Q: What does PBEsol on rescaled r²SCAN geometries give for a freestanding 0.65 nm (111) film of hafnium nitride (HfN) (Fm-3m) (5 atomic planes, top and bottom surfaces terminated by hafnium)?
A: The largest atomic magnetic moment is 0.28 μB, the lowest atomic magnetic moment (negative if opposed to the largest) is -0.01 μB and the net sum of the atomic magnetic moments (per 5-atom cell) is 0.55 μB.

Task: estimate the r²SCAN result for K replacing Ga (KGa) in monoclinic gallium oxide (Ga site with 4 O ligands, mean bond length 1.84 Å, net spin moment 4 μB when the charge is +2 and 3 μB when it is +1, metastable geometry at charge +1) (remark: the same atoms are lower as another defect; the spin is unsure; one charge would lose its carrier to a band).
Answer: mass-weighted displacement ΔQ between the charge states (+2/+1) 2.45 amu^½ Å and largest displacement of an atom between the charge states (+2/+1) 0.17 Å

Q: What does r²SCAN-D4/SMD//B3LYP-D4 give for the aqueous cleavage of the Si-O bond of Si(NH2)2(OH)-OSiH3 (a cluster model of silicon oxynitride) by HF with H3PO4 (3 further explicit waters, etchant at 1 mol/L, its parts already together, associative path) (remark: this method missed its lab check; in ωB97M-V/SMD it lies below a neighboring minimum, so is no barrier from that side)?
A: The Gibbs energy of the fourth transition state relative to the separated reactants (H transfer, 25 °C) is -84.2 kJ/mol and the Gibbs energy of the fifth transition state relative to the separated reactants (H transfer, 25 °C) is -77.7 kJ/mol.

Task: estimate the DD-r²SCAN + one-dimensional multiphonon theory with HSE06 coupling result for interstitial N in bixbyite In2O3 (Ia-3) (net spin 1 μB at charge +4 and 0 μB at charge +3, in a metastable form at charge +3) (remark: the same atoms are lower as another defect; the carrier changes its orbital on the way; near or past the s-wave limit, so it only shows fast capture; such values missed their lab check badly, and real capture can be far faster).
Answer: direct multiphonon capture cross-section at 300 K (electron capture at charge +4) 6.7e-14 cm²

Task: estimate the r²SCAN result for cubic BN (F-43m) with Se at 1.56% of the N positions and a dopant density of 1.3 × 10²¹ /cm³ (periodic dopants in the neutral charge state, lattice vectors of the r2SCAN-relaxed undoped host, spin-orbit effects omitted) (remark: not checked against measurements).
Answer: shift on doping of the lowest level into which the conduction band edge splits -0.270 eV, spectral weight of the lowest level into which the conduction band edge splits 32 %, shift on doping of the second-lowest level into which the conduction band edge splits -0.060 eV and spectral weight of the second-lowest level into which the conduction band edge splits 66 %

Q: What does optB88-vdW//rev-vdW-DF2 give for CHNH on Al-terminated NiAl(100) (remark: the same calculation in rev-vdW-DF2 missed its lab check)?
A: The formation energy (against CH4(g), NH3(g) and H2(g)) is -0.29 eV.

Task: estimate the r²SCAN result for a defect pair of Zr replacing Si and a vacant Si site (ZrSi–VSi) in alpha-quartz silica (net magnetization 1 μB (q = +1), 0 μB (q = 0)) (remark: from an extrapolated curve; such values missed their lab check).
Answer: relaxation energy (charge +1, from the geometry of charge 0) 1.10 eV and Huang Rhys factor (charge +1, from the geometry of charge 0) 40

Q: What does transition-state theory on RPBE with PBEsol's prefactor give for a single Si adatom on Zr(0001) (remark: the same calculation in r2SCAN+rVV10 missed its lab check on barriers; the program warned about an electronic state; the slab's magnetism may be an artefact)?
A: The rate per path of hopping in the easiest direction (25 °C) is 9.5e+10 s⁻¹ and the rate per path of hopping in the easiest direction (100 °C) is 2.2e+11 s⁻¹.

Task: estimate the rev-vdW-DF2 result for the reaction RhCl(CO)2* → RhCl(CO)* + CO* on Rh(211) precovered with 3.7 Si per nm² (1.07 nm² cell) (remark: this method missed its lab check on clean surfaces' barriers).
Answer: energy of the transition state relative to the gas-phase reactant -4.44 eV

Q: What does PBEsol on HSE06 geometries give for Ca on Hf's site next to a vacancy of O in monoclinic HfO2 (P21/c) (charge -1, spin 1/2, on the O site with 3 Hf at a mean 2.08 Å, about C1 symmetry, nucleus: Ca with 6 O at 2.18 to 2.35 Å, part of the defect, 4.01 Å from the atom with the most spin)?
A: The quadrupole coupling eQVzz/h of ⁴³Ca is -4.66 MHz and the net spin on the atom (in its Voronoi cell) is 0.124 electrons.

Task: estimate the result of a mean-field microkinetic model on RPBE//rev-vdW-DF2 (worse than guessing on published processes) for ZrCl4/Al(CH3)3 thermal ALD of ZrAl3 on Al-terminated D023-ZrAl3(110) (doses: 10 Pa for 2 s then 100 Pa for 10 s, with 5 s purges) (remark: this model missed its lab check; saturation is unsure, as dense layers rebuild the surface; no growth of ZrAl3, with solid ZrC favoured; that may be false, as this functional puts deposition too far uphill; not yet steady).
Answer: net Al growth per cycle (200 °C) 0.013 atoms/nm² and net Zr growth per cycle (200 °C) 0.00 atoms/nm²

Task: estimate the RPBE//r²SCAN+rVV10 result for the etch step H2O2(g) → H2O (near the surface, with no covalent bond to it) + O (on the site's own Si and its neighbour H), with the surface's Si-H (the named bond) parted (the first reaction of H2O2 near the Si-H end group's bond of (*Si)(*SiH)2SiH) on Si(110) surface with each topmost Si atom bonded to one H atom (1.25 nm² surface cell) (remark: r2SCAN+rVV10 missed its lab check on barriers; another bond may react more easily).
Answer: activation barrier (from the adsorbed state) 0.82 eV, transition-state energy (relative to the separated reactants) 0.90 eV, reverse barrier 4.72 eV and overall barrier (largest rise from any state to a later one) 0.90 eV

Task: estimate the PBEsol on HSE06 geometries result for a defect pair of Mg replacing Ga and a vacant P site (MgGa–VP) in zinc-blende gallium phosphide (charge -3, spin 1/2, about Cs symmetry, nucleus: Ga with 3 P at 2.42 to 2.51 Å and 1 Mg at 2.95 Å, with the most spin, mean of 2 alike) (remark: the isotropic part lacks core polarization).
Answer: isotropic ⁶⁹Ga hyperfine coupling a 1614 MHz and axial ⁶⁹Ga hyperfine coupling b (A∥ = a + 2b) 24.6 MHz

Q: What does r²SCAN give for Al transport along the coincidence interface of Cu(111) with Ru(0001) (commensurate 13:12 supercell, rotated 16.1°, with Ru strained -2.7%/-2.7%) (remark: this method missed its lab check; an idealized interface)?
A: The energy of the substitutional Al above the most stable state of Al there is 0.00 eV, the energy of the pair of substitutional Al and a vacancy on Cu sites above the most stable state of Al there is 0.74 eV and the energy of the Al interstitial or interstitialcy above the most stable state of Al there is 2.06 eV.

Task: estimate the HSE result for an O vacancy near the interface of SiO2 on Si-strained Si0.5Ge0.5(001) (at a depth of 0.4 Å in amorphous SiO2 from interface 1, 2-fold coordinated by Si) (remark: one site in one model; one charge is only metastable; this method missed its lab check).
Answer: transition level above valence band of amorphous SiO2 (+2/0) 2.46 eV, transition level below conduction band of amorphous SiO2 (+2/0) 5.01 eV, transition level above valence band of Si0.5Ge0.5 (+1/0) -3.00 eV, transition level below conduction band of Si0.5Ge0.5 (+1/0) 3.74 eV, transition level above valence band of amorphous SiO2 (+1/0) 1.01 eV and transition level below conduction band of amorphous SiO2 (+1/0) 6.46 eV

Q: What does rev-vdW-DF2 give for the reaction AlH3(N(CH3)3)* → AlH3* + N(CH3)3* on Al/Rh-terminated RhAl(110) precovered with 3.0 CH2CHCH2 per nm² (1.01 nm² cell) (remark: this method missed its lab check on clean surfaces' barriers; only an estimate, as no saddle converged)?
A: The activation barrier from the adsorbed reactant is 0.70 eV, the energy of the transition state relative to the gas-phase reactant is -1.62 eV and the energy of the transition state less that on the clean surface, both relative to the gas is 0.66 eV.

Q: What does ωB97M-V//ωB97X-D3(BJ) give for the Al(CH3CH)(C2H5)2 + HF abstraction channel of the gas-phase F + Al(C2H5)3 reaction?
A: The reaction enthalpy at 298 K is -174.7 kJ/mol, the Gibbs energy of reaction at 100 °C and 1 bar is -184.2 kJ/mol, the Gibbs energy of reaction at 200 °C and 1 bar is -187.0 kJ/mol, the Gibbs energy of reaction at 300 °C and 1 bar is -189.9 kJ/mol and the Gibbs energy of reaction at 400 °C and 1 bar is -192.7 kJ/mol.

Q: What does rev-vdW-DF2//r²SCAN+rVV10 give for the reaction O-H* + (O)2MoF4* → (O)3MoF3* + HF (later ligand exchange; following O-H* + MoF6 → O-MoF5* + HF and then O-H* + O-MoF5* → (O)2MoF4* + HF; the grafted Mo is bonded to two O and one OH of the surface) on hydroxylated alpha-Al2O3 (0001) surface with 15.3 bridging OH groups per square nanometre (1.37 nm² surface cell) (remark: r2SCAN+rVV10 missed its lab check on barriers; the path ends above the lowest product, and the step's own rise may be far lower)?
A: The overall barrier (largest rise from any state to a later one, desorption included) is 0.86 eV.

Task: estimate the r²SCAN on r²SCAN+rVV10 geometries result for γ-InSe (R3m) with Si on 3.12% of the In sites (5.3×10²⁰ cm⁻³) (bulk layered crystal, periodic array of neutral dopants, site beside 3 Se and 1 In (in its layer's upper half, along z), at the undoped r2SCAN+rVV10 lattice, site symmetry 3m) (remark: the same calculation in HSE06 missed its lab check; another form is close in energy, and other methods may prefer it).
Answer: change from spin-orbit coupling in the optical effective mass (undoped host with as many electrons in rigid bands) 1 %

Task: estimate the RPBE//rev-vdW-DF2 result for the reaction Ru(Me-amd)2(CO)2* → Ru(Me-amd)(CO)2* + Me-amd* on Ru(0001) precovered with 3.8 NH per nm² (1.59 nm² cell, Me-amd: N,N'-dimethylacetamidinate) (remark: the barrier may be far too high, as the path may not begin at the reactant's lowest pose; the clean surface was searched harder than the layer; DFT didn't follow the whole path).
Answer: energy of the transition state less that on the clean surface, both relative to the gas 1.47 eV

Task: estimate the HSE06 on r²SCAN geometries result for an O atom (bonded to 3 Ga at 1.87 to 1.92 Å) in a-InGaO (In:Ga = 1:5) (non-defective cell, melt-quench realization 6) (remark: such values missed their lab check; a learned potential made the glass).
Answer: quadrupole coupling C_Q of ¹⁷O 4.92 MHz

Task: estimate the rev-vdW-DF2 result for MoO2(acac)2 adsorbed on Mo(321) precovered with 9.0 NH per nm² (1.67 nm² cell, acac: acetylacetonate) (remark: this method missed its lab check on clean surfaces; the layer rearranges into a higher form than its reference, and a lower one may exist; an adsorbed state may be short-lived; the search may have missed a lower arrangement of the layer; it binds differently on the clean surface).
Answer: change in adsorption energy from the clean surface (positive if weaker) 3.37 eV

Task: estimate the transition-state theory with Eckart tunneling on ωB97M-V//ωB97X-D3(BJ) result for the protolysis reaction AlH(CH3)2(g) + (CH3)3CNH2(g) → Al((CH3)3CNH)(CH3)2(g) + H2(g) (remark: this method missed its lab check on rates).
Answer: log10 of the reaction probability per collision (100 °C, high-pressure limit) -6.4, log10 of the reaction probability per collision (200 °C, high-pressure limit) -6.4, log10 of the reaction probability per collision (300 °C, high-pressure limit) -6.3 and log10 of the reaction probability per collision (400 °C, high-pressure limit) -6.2

Q: What does r²SCAN give for S occupying Si sites at the coincidence-lattice interface of tetragonal MoSi2(110) against Ti-terminated TiN(111) (substitutional at the Si site under greatest compression, 0.71 nm² per solute, 4:9 supercell matching, rotation 0.1°, in-plane strain in TiN of 0.9% and 0.6%) (remark: not checked against measurements; an idealized interface, with no sites tried inside the TiN)?
A: The segregation energy from a substitutional site in bulk MoSi2 (negative if bound) is -1.08 eV.

Q: What does r²SCAN give for a defect pair of Be replacing In and a P antisite on the In site (BeIn–PIn) in zinc-blende indium phosphide (charge-state-specific ground-state geometry)?
A: The lowest principal value of the elastic dipole (positive if it expands the crystal) (charge +1, Fermi level at the valence band top) is -16.9 eV, the middle principal value of the elastic dipole (positive if it expands the crystal) (charge +1, Fermi level at the valence band top) is -16.7 eV and the highest principal value of the elastic dipole (positive if it expands the crystal) (charge +1, Fermi level at the valence band top) is -15.6 eV.

Q: What does GGA-PBEsol give for calcium- and hafnium-codoped wurtzite GaN, with 16.7% and 16.7% of cation sites occupied, respectively ((0001) thin film, -2% epitaxial strain, one Ga32Ca8Hf8N48 SQS supercell, lowest unconstrained path found for ferroelectric switching of 48 f.u.) (remark: not checked against measurements)?
A: The switching barrier is 68.7 meV per formula unit.

Task: estimate the ωB97X-D3(BJ) result for the reaction Si(CH3)3(N(CH3)2) + HBr → SiBr(CH3)3 + HN(CH3)2 in the gas phase.
Answer: transition-state entropy at 298 K and 1 bar (relative to the separated reactants, singlet path, step 2 of 2) -171.0 J/(mol K) and zero-point contribution to the transition-state enthalpy (relative to the separated reactants, singlet path, step 2 of 2) 25.4 kJ/mol

Q: What does r²SCAN give for the (111) face of boron arsenide (BAs) (F-43m) (19.3 Å slab, cut between atomic planes 2.07 Å apart, with B outermost on one side and As on the other, reconstructed in a cell of 3.38 × 5.86 Å, on the side cut with As outermost, for the B atom 0.60 Å below the outermost atom) (remark: may depend on the slab's thickness)?
A: The Bader charge is 0.16 e and the shortest B-As distance is 2.044 Å.

Q: What does ωB97M-V/C-PCM//B3LYP-D4 give for the rupture of the Si–Si bond in SiH(OH)2-SiH3 (a cluster representing silicon) by hydrolysis in aqueous medium with NH3 as promoter (3 additional explicit water molecules, 1 M etchant, associative mechanism) (remark: this method missed its lab check)?
A: The Gibbs energy of the product complex relative to the separated reactants (25 °C) is -94.2 kJ/mol.

Q: What does TASK give for an ordinary Ge-Ge bond near the interface between GeO2 and Ge(001) (model 2) (0.3 Å into the Ge from interface 1, at a site bonded to 3 Ge + 1 O) (remark: one site in one model; one charge is only metastable; the same calculation in HSE06 missed its lab check)?
A: The transition level above valence band of Ge (+2/0) is -1.20 eV.

Q: What does HSE06 on r²SCAN+rVV10 geometries give for (Sc, W)-codoped t-Hf0.5Zr0.5O2 (P42/nmc) with dopants on 6.25% and 3.12% of cation sites, respectively (σ = 0, single SQS configuration, Zr15Hf14Sc2WO64) (remark: not checked against measurements)?
A: The calculated band gap (counting any defect levels) is 4.29 eV.

Task: estimate the PBEsol ΔSCF on HSE06 geometries result for an O atom (bonded to 2 Hf at 2.07 to 2.39 Å and 2 Zr at 2.21 to 2.26 Å; 2.3 Å from the defect's centre; 5.4 Å into the orthorhombic Hf0.5Zr0.5O2 from the interface) at an O vacancy (charge +2; 4.5 Å into the orthorhombic Hf0.5Zr0.5O2 from the interface) in a stack of orthorhombic Hf0.5Zr0.5O2(100) slab supported on non-crystalline SiO2 (remark: atoms' shifts narrowly missed their lab check; one small model of the interface; the alloy is an ordered stand-in).
Answer: core-level O 1s binding-energy shift (relative to the mean line inside the orthorhombic Hf0.5Zr0.5O2 without the defect) 0.57 eV, initial-state part of the O 1s shift (relative to the mean line inside the orthorhombic Hf0.5Zr0.5O2 without the defect) 0.64 eV and final-state (screening) part of the O 1s shift (relative to the mean line inside the orthorhombic Hf0.5Zr0.5O2 without the defect) -0.07 eV